Calculated properties

Formula & Space group & Method & Ga-site V$_{zz}$ [×10²¹ V/m²] & η$_Q$(Ga) & Absolute value of the nuclear quadrupole coupling constant of gallium [MHz] & Frequency of the uppermost Ga NQR line [MHz] & Cr-site V$_{zz}$ [×10²¹ V/m²] & η$_Q$(Cr) \\
\hline
CrGaTe$_3$ & Pnma & r²SCAN+rVV10 & -1.92 & 0.52 & 7.93 & 4.14 & 0.95 & 0.65 \\